## Sc3IrZn2 (Cmmm)
r2SCAN results
DOS(E_F) (with SOC): 0.60 per eV per atom
E_coh with spin-orbit coupling: 4.22 eV/atom

## Ir4ZnAl3 (Pmmm)
r2SCAN results
DOS(E_F) (with SOC): 0.14 per eV per atom
E_coh with spin-orbit coupling: 5.58 eV/atom

## Y2Ag3SnSe6 (C2/m)
r2SCAN results
DOS(E_F) (with SOC): 0.19 per eV per atom

## Sn3SbTe2 (Immm)
r2SCAN+rVV10 results
DOS(E_F) (with SOC): 0.42 per eV per atom

## ScPtAg2 (I4/mmm)
r2SCAN results
DOS(E_F) (with SOC): 0.34 per eV per atom

## CaEuAuAs (F-43m)
r2SCAN results
DOS(E_F) (with SOC): 0.11 per eV per atom

## Hf2Rh3Sn2 (R3m)
r2SCAN results
DOS(E_F) (with SOC): 0.48 per eV per atom

## LaAu3Ga3 (Pmmn)
r2SCAN results
DOS(E_F) (with SOC): 0.30 per eV per atom

## Hf3FeGa3Ge2 (P-62m)
r2SCAN results
DOS(E_F) (with SOC): 0.52 per eV per atom

## Mg2Au9Zn3 (C222)
r2SCAN results
DOS(E_F) (with SOC): 0.29 per eV per atom

## Y6AuIn5 (Cmmm)
r2SCAN results
DOS(E_F) (with SOC): 0.68 per eV per atom

## Y2AuS (Cmcm)
r2SCAN results
DOS(E_F) (with SOC): 0.47 per eV per atom

## TiPtZn2 (P21/m)
r2SCAN results
DOS(E_F) (with SOC): 0.39 per eV per atom
E_coh with spin-orbit coupling: 3.77 eV/atom

## Pd5Pt2In2 (C2/m)
r2SCAN results
DOS(E_F) (with SOC): 0.49 per eV per atom

## Hf6Sn2P (P-62m)
r2SCAN results
DOS(E_F) (with SOC): 0.36 per eV per atom

## Ta2Cr3Si (R-3m)
r2SCAN results
DOS(E_F) (with SOC): 0.34 per eV per atom
E_coh with spin-orbit coupling: 5.29 eV/atom

## HfTiN (Pmn21)
r2SCAN results
DOS(E_F) (with SOC): 0.44 per eV per atom
E_coh with spin-orbit coupling: 6.52 eV/atom

## TaPt2Zn (P4/mmm)
r2SCAN results
DOS(E_F) (with SOC): 0.34 per eV per atom
E_coh with spin-orbit coupling: 5.50 eV/atom

## Co3Ir (Pm-3m)
r2SCAN results
DOS(E_F) (with SOC): 0.81 per eV per atom
E_coh with spin-orbit coupling: 5.05 eV/atom

## Zr6Tl2H (Fm-3m)
r2SCAN results
DOS(E_F) (with SOC): 0.58 per eV per atom

## La4RhSb (C2/c)
r2SCAN results
DOS(E_F) (with SOC): 0.72 per eV per atom

## Ti6IrGe2 (P-62m)
r2SCAN results
DOS(E_F) (with SOC): 0.61 per eV per atom

## Ba2Au5Ga (I4mm)
r2SCAN results
DOS(E_F) (with SOC): 0.40 per eV per atom

## Pa3As4 (I-43d)
r2SCAN results
DOS(E_F) (with SOC): 1.59 per eV per atom